1. the reaction SiIN(C(CH3)(NCH(CH3)2))(CH(CH3)2)* → iPr-amd* + SiI* on Ni-terminated δ-Ni2Si(100) (axes b < a < c), iPr-amd: N,N'-diisopropylacetamidinate: harmonic transition-state theory on r2SCAN+rVV10//rev-vdW-DF2 (remark: the same calculation in rev-vdW-DF2 missed its lab check on barriers; the surface itself rearranges; the barrier may be too low, as DFT didn't follow the whole path) log₁₀ of the forward rate constant k_f (s⁻¹) at 200 °C 3.2, log₁₀ of the forward rate constant k_f (s⁻¹) at 300 °C 4.7, log₁₀ of the forward rate constant k_f (s⁻¹) at 400 °C 5.8
2. SiH2CH3(ads) → CH3(ads) + SiH2(ads) on Si-terminated t-MoSi2(112): harmonic transition-state theory on RPBE//rev-vdW-DF2 (remark: only an estimate, as no saddle converged) log₁₀ of the forward rate constant k_f (s⁻¹) at 200 °C 0.2, log₁₀ of the forward rate constant k_f (s⁻¹) at 300 °C 2.3, log₁₀ of the forward rate constant k_f (s⁻¹) at 400 °C 3.7, log10 k_b (s⁻¹ per site, unit coverages) at 300 °C 1.0
3. loss of one H atom from adsorbed C2H4 to the Ir(111) surface, leaving CH2CH* and H*, at a CH precoverage of 7.8 per nm², in-plane cell area 1.03 nm²: harmonic transition-state theory on r2SCAN+rVV10//rev-vdW-DF2 (remark: the same calculation in rev-vdW-DF2 missed its lab check on clean surfaces' barriers) log₁₀ of the forward rate constant k_f (s⁻¹) at 200 °C 9.1, log₁₀ of the forward rate constant k_f (s⁻¹) at 300 °C 9.8, log₁₀ of the forward rate constant k_f (s⁻¹) at 400 °C 10.2, log10 k_b (s⁻¹ per site, unit coverages) at 300 °C 8.7
4. reaction HCN* → CH* + N* on Si-terminated ZrSi2(021) (axes c < a < b): harmonic transition-state theory on optB88-vdW//rev-vdW-DF2 (remark: the same calculation in rev-vdW-DF2 missed its lab check on barriers) log₁₀ of the forward rate constant k_f (s⁻¹) at 200 °C 1.1, log₁₀ of the forward rate constant k_f (s⁻¹) at 300 °C 3.3, log₁₀ of the forward rate constant k_f (s⁻¹) at 400 °C 4.8, log10 k_b (s⁻¹ per site, unit coverages) at 300 °C -6.9, log10 of the reaction probability per gas-surface collision at 300 °C 0.0
5. reaction Co(tmeda)(C2H5)Cl* + H* → Co(tmeda)Cl* + C2H6* on Al/Co-terminated CoAl(110), tmeda: tetramethylethylenediamine: harmonic transition-state theory on rev-vdW-DF2 (remark: this method missed its lab check on barriers; the program warned about an electronic state) log10 of the site-normalized forward rate constant in s⁻¹ at unit coverages, 200 °C 0.3, log10 of the site-normalized forward rate constant in s⁻¹ at unit coverages, 300 °C 2.6, log10 of the site-normalized forward rate constant in s⁻¹ at unit coverages, 400 °C 4.2, log10 k_b (s⁻¹ per site, unit coverages) at 300 °C -4.9
6. the reaction Ta(N(CH3)2)2* → Ta(N(CH3)2)* + N(CH3)2* on N-terminated ε-TaN(10-11): harmonic transition-state theory on RPBE//rev-vdW-DF2 log₁₀ of the forward rate constant k_f (s⁻¹) at 200 °C 1.6, log₁₀ of the forward rate constant k_f (s⁻¹) at 300 °C 3.5, log₁₀ of the forward rate constant k_f (s⁻¹) at 400 °C 4.8, log10 k_b (s⁻¹ per site, unit coverages) at 300 °C 1.4
7. reaction Mo((CH3)3CN)2(NH)* → Mo((CH3)3CN)2N* + H* on Mo/N-terminated β-Mo2N(001): harmonic transition-state theory on RPBE//rev-vdW-DF2 (remark: the program warned about an electronic state) log₁₀ of the forward rate constant k_f (s⁻¹) at 200 °C 2.0, log₁₀ of the forward rate constant k_f (s⁻¹) at 300 °C 4.0, log₁₀ of the forward rate constant k_f (s⁻¹) at 400 °C 5.4, log10 k_b (s⁻¹ per site, unit coverages) at 300 °C 5.0
8. the reaction SiN(CH3)2* → N(CH3)2* + Si* on Si-terminated TiSi(210) (axes b < c < a): harmonic transition-state theory on optB88-vdW//rev-vdW-DF2 (remark: the same calculation in rev-vdW-DF2 missed its lab check on barriers) log₁₀ of the forward rate constant k_f (s⁻¹) at 200 °C 5.0, log₁₀ of the forward rate constant k_f (s⁻¹) at 300 °C 6.5, log₁₀ of the forward rate constant k_f (s⁻¹) at 400 °C 7.6, log10 k_b (s⁻¹ per site, unit coverages) at 300 °C 9.4
9. *CH3OH + *F → *CH3O + *HF on Mo(110): harmonic transition-state theory on r2SCAN+rVV10//rev-vdW-DF2 (remark: the same calculation in rev-vdW-DF2 missed its lab check on barriers; a lower minimum lies just before the saddle) log10 of the site-normalized forward rate constant in s⁻¹ at unit coverages, 200 °C 8.3, log10 of the site-normalized forward rate constant in s⁻¹ at unit coverages, 300 °C 9.1, log10 of the site-normalized forward rate constant in s⁻¹ at unit coverages, 400 °C 9.7
10. reaction Ru(C6H6)(chd)* + O* → Ru(chd)* + cyclo[CH(O)CHCHCHCHCH]* on Ru(0001), chd: 1,3-cyclohexadiene: harmonic transition-state theory on RPBE//rev-vdW-DF2 (remark: the path may rise further; only an estimate, as no saddle converged) log10 of the site-normalized forward rate constant in s⁻¹ at unit coverages, 200 °C 0.5, log10 of the site-normalized forward rate constant in s⁻¹ at unit coverages, 300 °C 2.6, log10 of the site-normalized forward rate constant in s⁻¹ at unit coverages, 400 °C 4.1, log10 k_b (s⁻¹ per site, unit coverages) at 300 °C -3.0
11. the reaction C2H2* → CHC* + H* on Si-terminated MnP-type RhSi(011) (axes b < a < c): harmonic transition-state theory on optB88-vdW//rev-vdW-DF2 (remark: the same calculation in rev-vdW-DF2 missed its lab check on barriers) log₁₀ of the forward rate constant k_f (s⁻¹) at 200 °C -0.1, log₁₀ of the forward rate constant k_f (s⁻¹) at 300 °C 2.2, log₁₀ of the forward rate constant k_f (s⁻¹) at 400 °C 3.9, log10 k_b (s⁻¹ per site, unit coverages) at 300 °C 7.7, log10 of the reaction probability per gas-surface collision at 300 °C 0.0
12. the reaction CH3NH* → CH2NH* + H* on Al-terminated θ-CuAl2(001): harmonic transition-state theory on RPBE//rev-vdW-DF2 (remark: the barrier may be too low, as DFT didn't follow the whole path) log₁₀ of the forward rate constant k_f (s⁻¹) at 200 °C -0.1, log₁₀ of the forward rate constant k_f (s⁻¹) at 300 °C 2.2, log₁₀ of the forward rate constant k_f (s⁻¹) at 400 °C 3.8, log10 k_b (s⁻¹ per site, unit coverages) at 300 °C 2.7
13. Ni–ligand bond scission in Ni(CH3N(CH3)CHCH(CH3)O)* forming Ni* and CH3N(CH3)CHCH(CH3)O* on NiSi2(111) with Si termination: harmonic transition-state theory on r2SCAN+rVV10//rev-vdW-DF2 (remark: the same calculation in rev-vdW-DF2 missed its lab check on barriers) log₁₀ of the forward rate constant k_f (s⁻¹) at 200 °C 6.5, log₁₀ of the forward rate constant k_f (s⁻¹) at 300 °C 7.9, log₁₀ of the forward rate constant k_f (s⁻¹) at 400 °C 8.8, log10 k_b (s⁻¹ per site, unit coverages) at 300 °C 9.5
14. the reaction Ta((CH3)3CN)(N(CH3)2)3* → Ta(N(CH3)2)3* + (CH3)3CN* on Si-terminated TaSi2(10-12): harmonic transition-state theory on r2SCAN+rVV10//rev-vdW-DF2 (remark: the same calculation in rev-vdW-DF2 missed its lab check on barriers) log₁₀ of the forward rate constant k_f (s⁻¹) at 200 °C 0.9, log₁₀ of the forward rate constant k_f (s⁻¹) at 300 °C 2.9, log₁₀ of the forward rate constant k_f (s⁻¹) at 400 °C 4.3, log10 k_b (s⁻¹ per site, unit coverages) at 300 °C -10.9, log10 of the reaction probability per gas-surface collision at 300 °C 0.0
15. Ta(CH3)4Cl(ads) → Ta(CH3)3Cl(ads) + CH3(ads) on Al3Ta(110) with Al termination: harmonic transition-state theory on r2SCAN+rVV10//rev-vdW-DF2 (remark: the same calculation in rev-vdW-DF2 missed its lab check on barriers; the barrier may be too low, as DFT didn't follow the whole path) log₁₀ of the forward rate constant k_f (s⁻¹) at 200 °C 12.4, log₁₀ of the forward rate constant k_f (s⁻¹) at 300 °C 12.5, log₁₀ of the forward rate constant k_f (s⁻¹) at 400 °C 12.6, log10 k_b (s⁻¹ per site, unit coverages) at 300 °C 2.7
16. surface reaction CoH(ads) → Co(ads) + H(ads) on Co/Si-terminated CoSi(100): harmonic transition-state theory on rev-vdW-DF2 (remark: this method missed its lab check on barriers) log₁₀ of the forward rate constant k_f (s⁻¹) at 200 °C 8.7, log₁₀ of the forward rate constant k_f (s⁻¹) at 300 °C 9.5, log₁₀ of the forward rate constant k_f (s⁻¹) at 400 °C 10.2
17. the reaction Ni(CH2CHCH2)(Cp)* → Ni(cyclo[CCHCHCHCH])(CH2CHCH2)* + H* on Al/Ni-terminated NiAl(110) precovered with 0.6 Ni(Cp) per nm², 1.64 nm² cell: harmonic transition-state theory on optB88-vdW//rev-vdW-DF2 (remark: the same calculation in rev-vdW-DF2 missed its lab check on clean surfaces' barriers; DFT didn't follow the whole path) log₁₀ of the forward rate constant k_f (s⁻¹) at 200 °C 4.7, log₁₀ of the forward rate constant k_f (s⁻¹) at 300 °C 6.1, log₁₀ of the forward rate constant k_f (s⁻¹) at 400 °C 7.0, log10 k_b (s⁻¹ per site, unit coverages) at 300 °C 0.8, log10 of the probability of reaction per impinging gas molecule at 300 °C, provided the layer does not block it -3.7
18. CHOH(ads) → CH(ads) + OH(ads) on Mo5Si3(110) with Si termination: harmonic transition-state theory on RPBE//rev-vdW-DF2 log₁₀ of the forward rate constant k_f (s⁻¹) at 200 °C 12.8, log₁₀ of the forward rate constant k_f (s⁻¹) at 300 °C 12.8, log₁₀ of the forward rate constant k_f (s⁻¹) at 400 °C 12.9, log10 k_b (s⁻¹ per site, unit coverages) at 300 °C -0.6
19. transfer of one N(CH3)2 ligand from adsorbed Al(N(CH3)2)Br2 to the Al-terminated γ-TiAl(110) surface to leave adsorbed AlBr2: harmonic transition-state theory on r2SCAN+rVV10//rev-vdW-DF2 (remark: the same calculation in rev-vdW-DF2 missed its lab check on barriers; the slab's lower magnetic state isn't used) log₁₀ of the forward rate constant k_f (s⁻¹) at 200 °C 3.6, log₁₀ of the forward rate constant k_f (s⁻¹) at 300 °C 5.3, log₁₀ of the forward rate constant k_f (s⁻¹) at 400 °C 6.5, log10 k_b (s⁻¹ per site, unit coverages) at 300 °C 8.0, log10 of the reaction probability per gas-surface collision at 300 °C 0.0
20. bond scission of adsorbed SiCl3 that gives SiCl2* and Cl* on cobalt (0001): harmonic transition-state theory on r2SCAN+rVV10//rev-vdW-DF2 (remark: the same calculation in rev-vdW-DF2 missed its lab check on barriers) log₁₀ of the forward rate constant k_f (s⁻¹) at 200 °C 12.2, log₁₀ of the forward rate constant k_f (s⁻¹) at 300 °C 12.2, log₁₀ of the forward rate constant k_f (s⁻¹) at 400 °C 12.3, log10 k_b (s⁻¹ per site, unit coverages) at 300 °C 6.7
21. SiICH3* → SiCH3* + I* on the Si-terminated C54-TiSi2(111) surface: harmonic transition-state theory on RPBE//rev-vdW-DF2 log₁₀ of the forward rate constant k_f (s⁻¹) at 200 °C 9.8, log₁₀ of the forward rate constant k_f (s⁻¹) at 300 °C 10.3, log₁₀ of the forward rate constant k_f (s⁻¹) at 400 °C 10.7, log10 k_b (s⁻¹ per site, unit coverages) at 300 °C 9.6
22. Cl atom transfer from adsorbed SiHCl2 to the Si-terminated NbSi2(10-12) surface, leaving SiHCl*: harmonic transition-state theory on optB88-vdW//rev-vdW-DF2 (remark: the same calculation in rev-vdW-DF2 missed its lab check on barriers) log₁₀ of the forward rate constant k_f (s⁻¹) at 200 °C 10.1, log₁₀ of the forward rate constant k_f (s⁻¹) at 300 °C 10.5, log₁₀ of the forward rate constant k_f (s⁻¹) at 400 °C 10.8, log10 k_b (s⁻¹ per site, unit coverages) at 300 °C 5.9
23. HCl* → Cl* + H* on Si-terminated CoSi2(111): harmonic transition-state theory on RPBE//rev-vdW-DF2 log₁₀ of the forward rate constant k_f (s⁻¹) at 200 °C 9.1, log₁₀ of the forward rate constant k_f (s⁻¹) at 300 °C 9.6, log₁₀ of the forward rate constant k_f (s⁻¹) at 400 °C 10.0, log10 k_b (s⁻¹ per site, unit coverages) at 300 °C 4.0, log10 of the reaction probability per gas-surface collision at 300 °C -4.6
24. reaction Ni(acac)* → Ni(CH3C(O)CHC(CH2)O)* + H* on Ni(111), acac: acetylacetonate: harmonic transition-state theory on RPBE//rev-vdW-DF2 log₁₀ of the forward rate constant k_f (s⁻¹) at 200 °C -0.3, log₁₀ of the forward rate constant k_f (s⁻¹) at 300 °C 1.8, log₁₀ of the forward rate constant k_f (s⁻¹) at 400 °C 3.3, log10 k_b (s⁻¹ per site, unit coverages) at 300 °C 7.1